r2SCAN on HSE06 geometries predicts that Si on Zr's site next to Ti on Zr's site in monoclinic ZrO2 (space group P21/c) (charge -1, spin 1/2, about C1 symmetry, nucleus: Ti with 7 O at 2.01 to 2.37 Å and 1 Si at 2.84 Å, part of the defect and with the most spin) has a net spin on the atom (in its Voronoi cell) of 0.873 electrons.

r2SCAN+rVV10 gives the band of the antisymmetric C-H stretch of CH3 bonded to In (4 modes per cell) at the reacting site after the step Hf-O-H* + InMe3 → Hf-O-InMe2* + CH4 (earlier: HfCl4 binds at O-H and loses Cl as HCl, then H2O replaces the grafted group's Cl with OH, releasing HCl (three times)) on α-cristobalite SiO2(101) with 4.9 single silanols per nm² (1.6 nm² cell) (remark: such values missed their lab check in r2SCAN+rVV10; the product may have lower forms) a harmonic wavenumber (intensity-weighted mean) of 3128 cm-1, an anharmonic wavenumber (Morse estimate) of 3000 cm-1 and a harmonic wavenumber with D in place of H of 2316 cm-1.

r2SCAN + one-dimensional multiphonon theory with HSE06 coupling gives a bismuth substitutional on indium (BiIn) in indium(III) phosphide (InP) (net spin 1 μB at charge +1 and 0 μB at charge 0) (remark: other routes probably dominate; such values missed their lab check badly, and real capture can be far faster) a direct multiphonon capture cross-section at 300 K (electron capture at charge +1) of 2.6e-16 cm² and a direct multiphonon capture cross-section at 300 K (hole capture at charge 0) of 1.2e-21 cm².

rev-vdW-DF2//r2SCAN+rVV10 gives B2H6 adsorbed on fluorinated rutile SnO2(110), with 4.7 terminal F and 4.7 bridging F per nm² (coverage 0.78 per nm², intact) (remark: not checked against measurements; depends on the slab's thickness; at best metastable, as a reacted form is lower in r2SCAN+rVV10) an adsorption energy (negative if bound) of -0.25 eV.

rev-vdW-DF2 predicts that HCl* on Si-terminated tetragonal WSi2(112) with N* preadsorbed at 7.2 nm⁻² (1.24 nm² cell) (remark: the surface itself rearranges; an adsorbed state may be short-lived) has a Cl-H bond length within the adsorbate of 1.30 Å.

r2SCAN+rVV10 predicts that the band of the Al-O stretch of OH bonded to Al and Hf (mixed with the bend of OH bonded to Al and Hf; one mode per cell) at the reacting site after the step O-H* + AlMe3 → O-AlMe2* + CH4 on hydroxylated monoclinic HfO2(-111) with terminal and bridging OH densities of 2.3 and 2.3 nm⁻² respectively (1.3 nm² cell) (remark: the product may have lower forms) has a mean length of the stretching bonds of 1.844 Å, a Cartesian force constant between the bond's two atoms (along the bond) of 8.9 eV/Å² and a share of the named motion in the band of 50 %.

r2SCAN+rVV10//rev-vdW-DF2 predicts that MoF6* dissociation to MoF5* + F* over Si-precovered, Si-terminated Mo3Si(110) (8.9 adatoms/nm²) (1.35 nm² cell) (remark: the same calculation in rev-vdW-DF2 missed its lab check on clean surfaces' barriers; further bonds break past the saddle) has an activation barrier from the adsorbed reactant of 0.37 eV, an energy of the transition state relative to the gas-phase reactant of -2.02 eV and an energy of the transition state less that on the clean surface, both relative to the gas of -0.35 eV.

LC-ωPBE-D3(BJ)/SMD//B3LYP-D4 predicts that the aqueous cleavage of the Si-Sb bond of SiH2(OH)-SbH2 (a cluster model of antimony-doped silicon) by F⁻ with NH4⁺ (3 further explicit waters, etchant at 1 mol/L, its parts already together, associative path) (remark: this method missed its lab check) has a Gibbs energy of the reactant complex relative to the separated reactants (25 °C) of 21.8 kJ/mol, a Gibbs energy of the first intermediate relative to the separated reactants (adduct, 25 °C) of 28.0 kJ/mol, a Gibbs energy of the second intermediate relative to the separated reactants (with the bond broken and a new group on the center, 25 °C) of 16.6 kJ/mol, a Gibbs energy of the third transition state relative to the separated reactants (H transfer, 25 °C) of 31.8 kJ/mol and a Gibbs energy of the product complex relative to the separated reactants (25 °C) of -41.6 kJ/mol.

r2SCAN with semicore states gives an O atom (bonded to 2 In and 2 Zn at 1.95 to 2.31 Å) in amorphous oxide with a metal composition of In:Ga:Zn = 5:1:6 (defect-free, quenched sample 6) (remark: such values missed their lab check; a learned potential made the glass) a quadrupole coupling C_Q of ¹⁷O of -2.92 MHz.

PBEsol (partly with r2SCAN force constants) + T-matrix and Boltzmann transport gives Pd on Ga's site in wurtzite GaN (space group P63mc) (neutral, 3 unpaired electrons, 1e20 defects/cm³) (remark: the same calculation in r2SCAN missed its lab check; leaves out scattering by the defect's spin or reorientation) a mean phonon-defect scattering rate (1 THz) of 0.066 ns⁻¹, a mean phonon-defect scattering rate (1.5 THz) of 0.49 ns⁻¹, a mean phonon-defect scattering rate (2 THz) of 3.1 ns⁻¹, a mean phonon-defect scattering rate (3 THz) of 180 ns⁻¹, a mean phonon-defect scattering rate (4 THz) of 46 ns⁻¹ and a mean phonon-defect scattering rate (6 THz) of 48 ns⁻¹.

DFT (r2SCAN) gives a complex of a phosphorus substitutional on silicon and a silicon-site vacancy (PSi–VSi) in β-carborundum (in its lowest form at each charge) (remark: the spin is unsure; not checked against measurements) a lowest principal value of the elastic dipole (positive if it expands the crystal) (charge 0) of -1.4 eV, a middle principal value of the elastic dipole (positive if it expands the crystal) (charge 0) of -0.7 eV and a highest principal value of the elastic dipole (positive if it expands the crystal) (charge 0) of 1.3 eV.

harmonic transition-state theory on RPBE//rev-vdW-DF2 predicts that the Ru(acac)2(CO)2* → Ru(acac)2(CO)* + CO* step on ruthenium (0001) bearing 5.0 adsorbed O atoms per nm² (1.59 nm² cell, acac: acetylacetonate) (remark: any barrier to entering the layer is left out; may be too fast, as any rise to the separated fragments isn't counted) has a log10 of the reaction probability per collision from the gas (300 °C, if the layer doesn't block it) of -20.1.

HISS gives a complex of a carbon substitutional on aluminum and an oxygen-site vacancy (CAl–VO) in sapphire (aluminium oxide) (net spin 0 μB at charge +3 and 1 μB at charge +2, in a metastable form at charge +2) (remark: it has rearranged away from the named sites; one charge is never the lowest (negative U); an unsure charge correction; such values missed their lab check) a relaxation energy (charge +3, from the geometry of charge +2) of 1.87 eV, a Huang Rhys factor (charge +3, from the geometry of charge +2) of 29, an effective phonon energy (charge +3, along the +3/+2 configuration coordinate) of 59 meV, a relaxation energy (charge +2, from the geometry of charge +3) of 1.79 eV, a Huang Rhys factor (charge +2, from the geometry of charge +3) of 28 and an effective phonon energy (charge +2, along the +3/+2 configuration coordinate) of 58 meV.

r2SCAN with semicore states gives an O atom (bonded to 1 In and 2 Ga at 1.86 to 2.10 Å) in amorphous oxide with a metal composition of In:Ga:Zn = 2:3:1 (defect-free, quenched sample 4) (remark: such values missed their lab check; a learned potential made the glass) a quadrupole coupling C_Q of ¹⁷O of 5.34 MHz.

DFT (r2SCAN) predicts that a complex of a germanium substitutional and a tellurium substitutional (GeSi–TeSi) in elemental silicon (Si) (net spin 1 μB at charge +1 and 0 μB at charge 0) (remark: depends on the cell's size; this method missed its lab check) has a transition level above valence band (+1/0) of 0.68 eV and a transition level below conduction band (+1/0) of 0.10 eV.

r2SCAN+rVV10//rev-vdW-DF2 predicts that the reaction SiH3Cl* → SiH3* + Cl* on Si-terminated NiSi2(111) precovered with 1.7 PF3 per nm² (1.15 nm² cell) (remark: not checked against measurements; an adsorbed state may be short-lived) has a reaction energy (each species adsorbed separately) of -1.18 eV.

DFT (PBEsol) gives the band of the skeletal bend at C bonded to three C and Ru (the higher in wavenumber of 2 such; one mode per cell) at the reacting site after the step N-H* + Ru(EtCp)(dmpd) → N-Ru(EtCp)* + Hdmpd (dmpd = 2,4-dimethylpentadienyl) on β-Si3N4(0001) covered with NH2 (6.0 nm⁻²) and NH (6.0 nm⁻²) (1.5 nm² cell) (remark: not checked against measurements; the product may have lower forms; rough, from few k-points) an infrared intensity (per cell, summed over both in-plane directions) of 19 km/mol.

transition-state theory with Eckart tunneling on CCSD(T)//ωB97X-D3(BJ) predicts that the metathesis reaction RuOF4 + SiH2I2 → RuOF3I + SiH2FI in the gas phase (remark: not checked against measurements; its basis overbinds saddles with such heavy atoms, so the barrier is probably too low) has a log10 of the rate constant in cm³ molecule⁻¹ s⁻¹ (100 °C, high-pressure limit) of -17.0, a log10 of the rate constant in cm³ molecule⁻¹ s⁻¹ (200 °C, high-pressure limit) of -16.5, a log10 of the rate constant in cm³ molecule⁻¹ s⁻¹ (300 °C, high-pressure limit) of -16.2 and a log10 of the rate constant in cm³ molecule⁻¹ s⁻¹ (400 °C, high-pressure limit) of -16.0.

HSE06 on r2SCAN geometries predicts that a Ga atom (bonded to 4 O; 2.55 Å from the defect) at interstitial H (charge -1; as a hydroxyl; nearest metals Ga at 2.5 Å, In at 2.6 Å, In at 2.6 Å, Ga at 2.6 Å and In at 3.1 Å) in amorphous oxide with a metal composition of In:Ga:Zn = 3:1:1 (remark: such values missed their lab check; a learned potential made the glass; metals trap two of the electrons, and in HSE06 such forms are almost never as stable as charge +1; the sign means little, as η is near 1) has a quadrupole coupling C_Q of ⁷¹Ga of -14.6 MHz.

hybrid DFT (HSE06) gives a silver substitutional on lithium (AgLi) in ferroelectric LN a distance from the Ag atom to its nearest neighbour, O (charge +1) of 2.11 Å, a displacement of the Ag atom from the lattice site (charge +1) of 0.04 Å, a distance from the Ag atom to its nearest neighbour, O (charge 0) of 2.20 Å and a displacement of the Ag atom from the lattice site (charge 0) of 0.46 Å.

DD-PBE0 on HSE06 geometries gives a silicon-vacancy complex (SiC–VC) in cubic diamond (carbon) (charge -1, spin 1/2, about C2h symmetry) a net spin on all the C atoms of 0.98 electrons and a net spin on all the Si atoms of 0.02 electrons.

binary-encounter-Bethe (BEB) theory on G0W0 levels//ωB97X-D3(BJ) predicts that gaseous SiOCl2 (name: dichlorooxosilicon) (remark: not checked against measurements) has an electron energy at the peak of the ionization cross section of 76 eV.

G0W0@ωB97X-D3(BJ)//ωB97X-D3(BJ) gives gaseous V(OMe) (name: methoxovanadium) (remark: not checked against measurements) a binding energy of occupied level 1 (counted from the highest, with levels of like energy grouped) of 6.8 eV, a binding energy of occupied level 2 (counted from the highest, with levels of like energy grouped) of 7.8 eV, a binding energy of occupied level 3 (counted from the highest, with levels of like energy grouped) of 8.0 eV, a binding energy of occupied level 4 (counted from the highest, with levels of like energy grouped) of 10.2 eV, a binding energy of occupied level 5 (counted from the highest, with levels of like energy grouped) of 10.6 eV and a binding energy of occupied level 6 (counted from the highest, with levels of like energy grouped) of 14.5 eV.

rev-vdW-DF2 predicts that HF adsorbed on Si-terminated HfSi(210) (axes b < c < a) has a shortest bond from adsorbate F to surface Hf of 2.32 Å and a F-H bond length within the adsorbate of 1.00 Å.